First-principles data

MoNb6In (Pm-3) by r²SCAN → ρ 8.808 g/cm3, mean NN distance 2.629 Å, lattice parameter along the a axis 5.251 Å, mean Mo-site bond distance (CN = 12) 2.914 Å